DFT results

Formula  Space group  System  Method  Near-Fermi-level density of states (DOS, window half-width ≈ 0.4 eV) [states/eV per atom]
Si₇C  No. 146  C-site As, 1 out of 4  r2SCAN  0.167
Mo2C  Pbcn  -  LDA  0.569